With r2SCAN+U, we obtain for MnGaAm$_{2}$O$_{6}$ (P2$_{1}$/c, #14) a magnitude of the Mn spin magnetic moment with spin-orbit coupling of 3.29 μ_B, a magnitude of the Am spin magnetic moment with spin-orbit coupling of 5.24 μ_B and a net spin magnetisation including spin-orbit coupling of 7.69 μB per formula unit.
With r2SCAN+rVV10, we obtain for Pu$_{2}$Br$_{3}$F$_{2}$ (C2/m, #12) a μ_0M_s of 0.72 T.
Calculations on NaSbPo2 (C2/c) with r2SCAN+rVV10 yield an abs. cross section per particle volume (small sphere in water, 400–700 nm) of 14 μm²/μm³ and an abs. cross section per particle volume (small sphere in water, 700–1350 nm) of 2.6 μm²/μm³.
With r2SCAN meta-GGA, we obtain for Co$_{2}$CuGa$_{3}$ (P4/mmm, #123) a Re ε$_{r}$ at 633 nm wavelength of 0.15 and an optical dielectric constant (imaginary part, 633 nm) of 17.
With r2SCAN meta-GGA, we obtain for Tb(OH)2Cl (P21/m) a CBM effective mass of 1.00 m0.
With r2SCAN meta-GGA, we obtain for ordered Cd$_{0.5}$Zn$_{0.5}$S (Pmc2$_{1}$, #26) an electron effective mass along the c axis of 0.18 m0, an electron effective mass along the b axis of 0.19 m0 and an electron effective mass along the a axis of 0.19 m0.
Calculations on Au$_{6}$Zn$_{5}$Al (C2/m, #12) with r2SCAN meta-GGA yield a R(450 nm) of 71 %, a R(550 nm) of 69 %, a R(633 nm) of 69 % and a R(650 nm) of 69 %.
Calculations on C$_{12}$H$_{10}$N$_{2}$O$_{5}$ (P-1, #2) with r2SCAN + spin-orbit coupling yield an E$_{g}$ (r2SCAN+SOC) of 2.53 eV.
With r2SCAN+U+rVV10, we obtain for BiCrI$_{6}$ (C2, #5) an effective hole mass in the layer plane of 1.6 m0, a hole DOS mass m$_{dh}$ of 2.5 m0, an effective DOS N$_{v}$ (T = 300 K) of 9.7e+19 cm^-3, a valence-band separation E$_{v1}$ − E$_{v2}$ within the VBM spin channel of 0.06 eV and an energy separation between the spin-up and spin-down valence-band maxima of 0.08 eV.
With r2SCAN meta-GGA, we obtain for ordered Hf$_{0.5}$Zr$_{0.5}$Sn$_{2}$ (Amm2, #38) an occupation n_5p per Sn atom of 2.7 and an E$_{F}$-referenced center of mass of the occupied Sn 5p partial DOS of -3.76 eV.
With r2SCAN meta-GGA, we obtain for ScWIr6 (P4/mmm) a R(450 nm) of 64 %, a R(550 nm) of 63 %, a R(633 nm) of 59 % and a R(650 nm) of 58 %.
Calculations on MnCuAu$_{6}$ (C2/m, #12) with r2SCAN meta-GGA yield a density of electronic states at ε$_{F}$ of 0.32 per eV per atom.